Compound  Case  Functional  Remark  Binding energy (positive if bound) relative to interstitial H 8.5 Å into the Si (Fermi level at the VBM of Si) [eV]  Binding energy (positive if bound) relative to interstitial H 8.5 Å into the Si (Fermi level at mid-gap of Si) [eV]  Binding energy (positive if bound) relative to interstitial H 8.5 Å into the Si (Fermi level at the CBM of Si) [eV]
substitutional B on the Si site with added H near the Si₃N₄/Si(001) interface  3.8 Å on the silicon side of interface no. 1  hybrid DFT (HSE06)  one site in one model; not checked against measurements  1.36  1.36  0.82